When the aqueous scission of the hafnium–oxygen bond in Hf(OH)F₂-OHf(OH)₃ (a molecular model for HfO₂) by HF in the presence of H₃O⁺ (3 further explicit waters, etchant at 1 mol/L, its parts already together, a path on which the metal first binds the new group) is calculated with PBE0-D3(BJ)/SMD//B3LYP-D4 (remark: this method missed its lab check; includes the metal's uptake of water; the metal may hold too few waters; forms with a further bridge, which can be much lower, were left out), the Gibbs energy of the reactant complex relative to the separated reactants (25 °C) is -138.6 kJ/mol, the Gibbs energy of the first intermediate relative to the separated reactants (with the bond whole and a new group other than water on the metal, 25 °C) is -167.5 kJ/mol, the Gibbs energy of the second transition state relative to the separated reactants (2 H transfers, 25 °C) is -128.7 kJ/mol, the Gibbs energy of the second intermediate relative to the separated reactants (with the bond whole and a new group other than water on the metal, 25 °C) is -176.9 kJ/mol, the Gibbs energy of the third transition state relative to the separated reactants (Hf-O breaks, 25 °C) is -113.7 kJ/mol and the Gibbs energy of the product complex relative to the separated reactants (25 °C) is -161.8 kJ/mol.
We ran PBE0-D3(BJ)/SMD//B3LYP-D4 on the aqueous scission of the titanium–oxygen bond in Ti(OH)F₂-OTi(OH)₃ (a molecular model for TiO₂) by HF in the presence of H₃O⁺ (3 further explicit waters, etchant at 1 mol/L, its parts already together, a path on which the metal first binds the new group) (remark: this method missed its lab check; includes the metal's uptake of water; the metal may hold too few waters; forms with a further bridge, which can be much lower, were left out) and found that its Gibbs energy of the reactant complex relative to the separated reactants (25 °C) is -23.1 kJ/mol, its Gibbs energy of the first transition state relative to the separated reactants (Ti-F forms and H transfer, 25 °C) is -4.6 kJ/mol, its Gibbs energy of the first intermediate relative to the separated reactants (with the bond whole and a new group other than water on the metal, 25 °C) is -59.6 kJ/mol, its Gibbs energy of the second transition state relative to the separated reactants (2 H transfers, 25 °C) is -24.8 kJ/mol, its Gibbs energy of the second intermediate relative to the separated reactants (with the bond whole and a new group other than water on the metal, 25 °C) is -37.9 kJ/mol and its Gibbs energy of the third transition state relative to the separated reactants (Ti-O breaks, 25 °C) is -6.0 kJ/mol.
When the aqueous cleavage of the In-As bond of In(OH)2(H2O)-AsH2 (a cluster model of InAs) by acid hydrolysis with H3O⁺ (2 further explicit waters, etchant at 1 mol/L, hydrolysis) is calculated with ωB97M-V/SMD//B3LYP-D4 (remark: this method missed its lab check; includes the metal's uptake of water; the metal may hold too few waters), the Gibbs energy of the reactant complex relative to the separated reactants (25 °C) is -52.3 kJ/mol, the Gibbs energy of the first transition state relative to the separated reactants (3 H transfers, 25 °C) is 52.2 kJ/mol, the Gibbs energy of the intermediate relative to the separated reactants (with the bond whole and no new group other than water on the metal, 25 °C) is -3.7 kJ/mol, the Gibbs energy of the second transition state relative to the separated reactants (In-As breaks, 25 °C) is 8.5 kJ/mol and the Gibbs energy of the product complex relative to the separated reactants (25 °C) is -7.9 kJ/mol.
When H₂O₂/HCl oxidation of the Ge-Ge bond in Ge(GeH₃)₃-GeH₃, a cluster model of germanium, in water (3 further explicit waters, etchant at 1 mol/L, its parts already together, one-step oxidation) is calculated with r2SCAN-D4/SMD//B3LYP-D4 (remark: this method missed its lab check), the Gibbs energy of the reactant complex relative to the separated reactants (25 °C) is 24.3 kJ/mol, the Gibbs energy of the transition state relative to the separated reactants (2 Ge-O bonds form, Ge-Ge breaks and O-O breaks, 25 °C) is 93.4 kJ/mol and the Gibbs energy of the product complex relative to the separated reactants (25 °C) is -321.5 kJ/mol.
When the aqueous reaction of HF with GeF₃-NHGe(OH)₃ (a model cluster for the oxidised surface of germanium nitride) that breaks the Ge–N bond (3 further explicit waters, etchant at 1 mol/L, associative path) is calculated with r2SCAN-D4/SMD//B3LYP-D4 (remark: this method missed its lab check), the Gibbs energy of the reactant complex relative to the separated reactants (25 °C) is 15.0 kJ/mol, the Gibbs energy of the first transition state relative to the separated reactants (Ge-O forms and H transfer, 25 °C) is 18.6 kJ/mol, the Gibbs energy of the first intermediate relative to the separated reactants (adduct, 25 °C) is -9.0 kJ/mol, the Gibbs energy of the second intermediate relative to the separated reactants (adduct, 25 °C) is -5.2 kJ/mol, the Gibbs energy of the third intermediate relative to the separated reactants (adduct, 25 °C) is -32.7 kJ/mol and the Gibbs energy of the fourth transition state relative to the separated reactants (Ge-F forms and H transfer, 25 °C) is -22.1 kJ/mol.
We ran LC-ωPBE-D3(BJ)/SMD//B3LYP-D4 on the aqueous cleavage of the Si-N bond of Si(NH2)2(OH)-NHSiH3 (a cluster model of silicon nitride) by HF2⁻ (6 further explicit waters, etchant at 1 mol/L, associative path) (remark: this method missed its lab check) and found that its Gibbs energy of the reactant complex relative to the separated reactants (25 °C) is -1.7 kJ/mol, its Gibbs energy of the first transition state relative to the separated reactants (Si-F forms, 25 °C) is 15.5 kJ/mol, its Gibbs energy of the first intermediate relative to the separated reactants (adduct, 25 °C) is -33.1 kJ/mol, its Gibbs energy of the second transition state relative to the separated reactants (3 H transfers, 25 °C) is 29.1 kJ/mol, its Gibbs energy of the second intermediate relative to the separated reactants (adduct, 25 °C) is 12.9 kJ/mol and its Gibbs energy of the third transition state relative to the separated reactants (Si-N breaks, 25 °C) is 23.2 kJ/mol.
When H₂SO₅-induced Ge–Ge bond oxidation in a GeH(GeH₃)(OH)-GeH₃ cluster modeling elemental Ge under aqueous conditions (3 further explicit waters, etchant at 1 mol/L, its parts already together, multistep oxidation) is calculated with r2SCAN-D4/SMD//B3LYP-D4 (remark: this method missed its lab check), the Gibbs energy of the reactant complex relative to the separated reactants (25 °C) is 8.1 kJ/mol, the Gibbs energy of the first intermediate relative to the separated reactants (adduct, 25 °C) is 18.2 kJ/mol, the Gibbs energy of the second intermediate relative to the separated reactants (adduct, 25 °C) is 17.6 kJ/mol, the Gibbs energy of the third transition state relative to the separated reactants (2 Ge-O bonds form, Ge-Ge breaks and O-O breaks, 25 °C) is 58.0 kJ/mol and the Gibbs energy of the product complex relative to the separated reactants (25 °C) is -366.8 kJ/mol.
When OH⁻-induced splitting of Si(OH)F₂-GeH₃ (SiGe model cluster) at its Si–Ge bond under aqueous conditions (3 further explicit waters, etchant at 1 mol/L, associative path) is calculated with ωB97M-V/SMD//B3LYP-D4 (remark: this method missed its lab check), the Gibbs energy of the reactant complex relative to the separated reactants (25 °C) is -32.2 kJ/mol, the Gibbs energy of the first transition state relative to the separated reactants (Si-O forms and 2 H transfers, 25 °C) is 17.3 kJ/mol, the Gibbs energy of the first intermediate relative to the separated reactants (adduct, 25 °C) is -53.2 kJ/mol, the Gibbs energy of the second transition state relative to the separated reactants (Si-Ge breaks, 25 °C) is -23.4 kJ/mol, the Gibbs energy of the second intermediate relative to the separated reactants (with the bond broken and a new group on the center, 25 °C) is -49.1 kJ/mol and the Gibbs energy of the third transition state relative to the separated reactants (H transfer, 25 °C) is -42.9 kJ/mol.
When the aqueous cleavage of the Ge-Ge bond of Ge(OGeH3)2(GeH3)-GeH3 (a cluster model of germanium under its native oxide) by HF (3 further explicit waters, etchant at 1 mol/L, associative path) is calculated with PBE0-D3(BJ)/SMD//B3LYP-D4 (remark: this method missed its lab check), the Gibbs energy of the reactant complex relative to the separated reactants (25 °C) is 12.1 kJ/mol, the Gibbs energy of the first transition state relative to the separated reactants (Ge-F forms and 2 H transfers, 25 °C) is 72.3 kJ/mol, the Gibbs energy of the first intermediate relative to the separated reactants (adduct, 25 °C) is 61.1 kJ/mol, the Gibbs energy of the second intermediate relative to the separated reactants (with the bond broken and a new group on the center, 25 °C) is 112.2 kJ/mol, the Gibbs energy of the third transition state relative to the separated reactants (H transfer, 25 °C) is 111.0 kJ/mol and the Gibbs energy of the product complex relative to the separated reactants (25 °C) is 11.5 kJ/mol.
We ran r2SCAN-D4/SMD//B3LYP-D4 on the aqueous cleavage of the Ge-O bond of Ge(OGeH3)2(OH)-OGeH3 (a cluster model of GeO2) by HF with H3O⁺ (3 further explicit waters, etchant at 1 mol/L, its parts already together, associative path) (remark: this method missed its lab check) and found that its Gibbs energy of the reactant complex relative to the separated reactants (25 °C) is 7.2 kJ/mol, its Gibbs energy of the first transition state relative to the separated reactants (Ge-F forms and 2 H transfers, 25 °C) is 30.9 kJ/mol, its Gibbs energy of the intermediate relative to the separated reactants (adduct, 25 °C) is -1.3 kJ/mol, its Gibbs energy of the second transition state relative to the separated reactants (Ge-O breaks, 25 °C) is 17.5 kJ/mol and its Gibbs energy of the product complex relative to the separated reactants (25 °C) is 6.1 kJ/mol.
We ran r2SCAN-D4/SMD//B3LYP-D4 on OH⁻-induced splitting of AlF₂(H₂O)-OAl(OH)₂(H₂O) (Al₂O₃ model cluster) at its Al–O bond under aqueous conditions (3 further explicit waters, etchant at 1 mol/L, hydrolysis) (remark: this method missed its lab check; includes the metal's uptake of water; the metal may hold too few waters; forms with a further bridge, which can be much lower, were left out) and found that its Gibbs energy of the reactant complex relative to the separated reactants (25 °C) is -66.4 kJ/mol.
When the aqueous cleavage of the Si-Si bond of SiH-Si at a corner of a ten-atom cage cut from silicon and capped with H, as on a (111) face (a cluster model of silicon) by acid hydrolysis with H3O⁺ (3 further explicit waters, etchant at 1 mol/L, direct path with no adduct) is calculated with r2SCAN-D4/SMD//B3LYP-D4 (remark: this method missed its lab check; probably too high, as the hydronium must stay beside the bond), the Gibbs energy of the reactant complex relative to the separated reactants (25 °C) is 36.3 kJ/mol, the Gibbs energy of the transition state relative to the separated reactants (Si-O forms, Si-Si breaks and H transfer, 25 °C) is 190.9 kJ/mol and the Gibbs energy of the product complex relative to the separated reactants (25 °C) is 17.3 kJ/mol.